AlSiP (space group No. 8)
functional: DFT-HSE06
calculated band gap: 1.7 eV

ordered InP0.25As0.25Sb0.5 (space group No. 25), at 1.5 gigapascals
functional: DFT-HSE06
calculated band gap: 0.5 eV

ScNi4In (space group No. 65)
functional: HSE03
calculated band gap: 0.0 eV

GdSiO (space group No. 12), uniaxially strained by -2% along [11-20]
functional: r2SCANh
calculated band gap: 1.2 eV

TaVW2 (space group No. 10)
functional: DFT-r2SCAN
calculated band gap: 0.0 eV

CuGeSb (space group No. 198)
functional: HISS
calculated band gap: 0.0 eV

Y2CN2O2 (space group No. 194), uniaxially strained by +2.25% along [0001]
functional: DFT-HSE06
calculated band gap: 5.2 eV

LaBiCu2O2Te2 (space group No. 99)
functional: WC
remark: doubtful: the gap is so narrow that the bands may be crossed or inverted
calculated band gap: 0.1 eV